Simulation summary

- Ag GB diffusion in fcc Au (along the Σ7 (321)[-111] symmetric tilt GB): r2SCAN (remark: this method missed its lab check; may depend on the cell's width) migration activation energy E_m of interstitial(cy) Ag parallel to [-111] 0.53 eV, migration activation energy E_m of interstitial(cy) Ag parallel to [1-45] 0.55 eV